When molybdenum cluster (n = 6) on a monolayer MoTe2 support (lowest-lying isomer found, unreacted with the support) is calculated with HSE06+D3(BJ)//r2SCAN+rVV10 (remark: the same calculation in r2SCAN+rVV10 missed its lab check; rests on an intact structure that is metastable against reacting with the surface; the program warned about an electronic state), the dissociation energy into adsorbed 4-atom and 2-atom clusters is 3.12 eV.